Computed values

Al2AgLiTeSe3 (space group #8) / DFT (LDA) (remark: doubtful: it includes the strain energy of another functional's geometry) / mixing enthalpy with respect to I-42m LiAgAl2Se4 and I-42m LiAgAl2Te4 7.750 meV per atom